RPBE ΔSCF on r2SCAN+rVV10 geometries gives a surface Ir atom (bonded to 9 Ir, and to P of the adsorbate; 0.1 Å above the adsorbate-free surface's top heavy atom; one of 3 alike) beside reacted PCl3 (split into ClP (on Ir) and 2 × Cl (on Ir)) on bare Ir(111) surface (coverage = 0.98/nm2) (remark: its lab check passed, but had no case like this; other products may be lower) an Ir 4f7/2 BE (vs. E_F, one-point calibration to experiment) of 60.54 eV and a ΔE_B(Ir 4f7/2) relative to the substrate line of -0.27 eV.